Simulation summary

- Hf4NbC5 (R-3m), P substituting for C (site 3 of 3), 1 in 20: HSE density of states N(E) averaged over approximately EF ± 0.4 eV 0.168 states/eV per atom